A15 GeNb$_3$, Y incorporated on the Nb sublattice, 1 in 24 / DFT-HSE06 / substitution energy: 1.31 eV
fergusonite LaNbO4 (space group C2/c), Sr substituting for La, 1 in 4 / DFT-HSE06 (remark: doubtful: it includes the strain energy of another functional's geometry) / substitution energy: 5.14 eV
C$_2$InSSc$_4$ (space group P$\bar{6}$m2), Si incorporated on the In sublattice, 1 in 4 / DFT-PBEsol / substitution energy: 0.39 eV
NbTe$_4$ (space group C2/c), Bi incorporated on the Nb sublattice, 1 in 6 / N12 (remark: doubtful: it includes the strain energy of another functional's geometry) / substitution energy: 2.48 eV
Al$_3$CuNi$_3$Pt (space group P4mm), Ag incorporated on the Pt sublattice, 1 in 4 / DFT-HSE06 / substitution energy: 1.54 eV
CaIn$_4$Rh (space group Pmma), Pb incorporated on the In sublattice (next to 2 Ca, 8 In and 2 Rh), 1 in 16 / SevenNet-l3i5 (machine-learned potential) / substitution energy: 0.40 eV
Ag2HgSiSSe3 (space group Cm), As substituting for S, 1 in 4 / DFT (LDA) / substitution energy: 1.50 eV
CoFe$_2$Ni$_2$Pt$_3$ (space group Pmmm), Ru incorporated on the Fe sublattice, 1 in 8 / PET-OMat-S (machine-learned potential) / substitution energy: 1.09 eV
GaInPSb (space group Cm), Al incorporated on the In sublattice (next to 1 P and 3 Sb), 1 in 9 / DFT-HSE06 (remark: doubtful: it includes the strain energy of another functional's geometry) / substitution energy: -0.50 eV
Mg$_2$Pt$_9$Zr (space group P4/mmm), Ni incorporated on the Pt sublattice (site 1 of 4), 1 in 18 / MACE-MPA-0 (machine-learned potential) / substitution energy: 0.57 eV
Al$_5$N$_6$Sc (space group P3m1), Ge incorporated on the Al sublattice (site 1 of 5), 1 in 20 / r2SCAN+D3(BJ) (remark: doubtful: it includes the strain energy of another functional's geometry) / substitution energy: 4.18 eV
Hf4C3O (space group Cmmm), N substituting for C (site 1 of 2), 1 in 12 / DFT-r2SCAN (remark: doubtful) / substitution energy: -1.32 eV
Ca$_3$MgSr (space group Pm$\bar{3}$m), Sc incorporated on the Sr sublattice, 1 in 6 / DFT-r2SCAN (remark: doubtful: it includes the strain energy of another functional's geometry) / substitution energy: 0.58 eV
Zr3PtPd2Al3 (space group P31m), Au substituting for Pd, 1 in 6 / DFT-HSE06 / substitution energy: 0.54 eV
Al$_5$Rh$_4$Ta (space group P4/mmm), Ge incorporated on the Al sublattice (site 1 of 3), 1 in 20 / PET-OMat-S (machine-learned potential) / substitution energy: 1.72 eV
HP2-S$_2$Si (space group P2$_1$/c), Li incorporated on the Si sublattice (site 2 of 3), 1 in 12 / DFT-PBEsol / substitution energy: 1.68 eV